## V5Se4 (I4/m)
DFT (PBEsol) results
bulk elastic modulus: 128 GPa

## Sc6TcPd5 (Cmmm)
DFT (PBEsol) results
bulk elastic modulus: 129 GPa

## Nb3 Ru4 Zn1 (P4/mmm, tetragonal)
DFT (r2SCAN) results
bulk elastic modulus: 245 GPa

## Bi1 Cu1 O1 Te1 (P4/nmm, tetragonal)
DFT (r2SCAN) results
bulk elastic modulus: 75 GPa

## L12 TiCo3 (Pm-3m)
DFT (PBEsol) results
bulk elastic modulus: 236 GPa

## ordered V3Ge0.5Si0.5 (Pm-3, cubic)
DFT (r2SCAN) results
bulk elastic modulus: 201 GPa

## orthorhombic perovskite HoGaO3
DFT (PBEsol) results
bulk elastic modulus: 197 GPa

## Ca8 Fe8 La8 Mn7 O48 Ti1 (P1, triclinic)
r²SCAN+U results
bulk elastic modulus: 186 GPa

## Mg2 Rh1 (I4/mmm, tetragonal)
r²SCAN+rVV10 results
bulk elastic modulus: 75 GPa

## Ga4SnSb2Se (I-42m)
r²SCAN+rVV10 results
bulk elastic modulus: 53 GPa

## Cs3Au (C2/m)
DFT (r2SCAN) results
bulk elastic modulus: 3 GPa

## Dy1 S2 (P4/nmm, tetragonal)
DFT (r2SCAN) results
bulk elastic modulus: 100 GPa

## Bi1 Mn1 Ni1 (F-43m, cubic)
DFT (r2SCAN) results
bulk elastic modulus: 93 GPa

## NbWNi6 (Pmm2)
DFT (r2SCAN) results
bulk elastic modulus: 251 GPa

## Ag1 In5 O8 (F-43m, cubic)
r²SCAN+rVV10 results
bulk elastic modulus: 146 GPa

## Sb4 Sc5 Se1 (R-3m, rhombohedral)
DFT (r2SCAN) results
bulk elastic modulus: 72 GPa